{"formula": "KLiCdS₂", "sg": "C2/m, monoclinic", "xc": "r²SCAN+rVV10", "m_e* [m_e]": 0.29}
{"formula": "VPt", "sg": "P4/nmm, tetragonal", "case": "using the VNi cell parameters", "xc": "MS2", "calculated E_gap [eV]": 0.00}
{"formula": "Co₃Al₂", "sg": "R-3m, rhombohedral", "case": "uniaxial strain ∥ [0001]: -0.8%", "xc": "EAM (force field)", "volume [Å^3/atom]": 14.0}
{"formula": "Zr3CrAl3Si2", "sg": "P-62m", "xc": "PBEsol+SOC", "net spin moment [μB per atom]": 0.12}
{"formula": "Cs₂CrBr₆", "sg": "Fm-3m, cubic", "case": "+3% axial strain along [110] at fixed cross-section", "xc": "HSE", "net spin moment [μB per atom]": 0.23}
{"formula": "Ta₇Ru", "sg": "I4/mmm, tetragonal", "xc": "HSE", "K_0 [GPa]": 221}
{"formula": "HfNi4S4", "sg": "I-42m", "case": "+0.5% biaxial strain in the (110) plane", "xc": "PBEsol+DMFT", "highest long-lived on-site d-electron moment in the paramagnetic (PM) phase [μB]": 0.532, "largest equal-time local magnetic moment of any d shell [μB]": 1.056, "m*/m_band": 2.981}
{"formula": "Fe₃Co₄", "sg": "R3, rhombohedral", "xc": "EAM (force field)", "VRH shear modulus G [GPa]": 44.91, "Young's modulus (Voigt–Reuss–Hill average) [GPa]": 122.6, "C11 [GPa]": 254.6, "C12 [GPa]": 114.2, "C13 [GPa]": 85.12, "C33 [GPa]": 282.9}
{"formula": "Al₄BAs₅", "sg": "I-4m2, tetragonal", "case": "using the Al₄BP₅ cell parameters", "xc": "mTASK", "calculated E_g (direct) [eV]": 1.655}
{"formula": "Mg₂PtO₄", "sg": "Cmmm, orthorhombic", "xc": "r²SCAN", "volume [Å^3/atom]": 11.0}
{"formula": "InAl₆P₂As₅", "sg": "Imm2, orthorhombic", "xc": "HSE", "calculated E_gap [eV]": 1.99}
{"formula": "AlN", "sg": "Fm-3m", "case": "+1.5% uniaxial strain along [001], other dimensions held", "xc": "MN12-L", "directionally averaged hole effective mass (harmonic mean) [m_e]": 0.629}